Simulation summary

Formula & Symmetry & Case & Theory & Surface energy σ [J m-2] \\
\hline
FeCo6Ni2 & Immm & (010) surface, 11.0 Å film & SevenNet-l3i5 (machine-learned potential) & 2.25 \\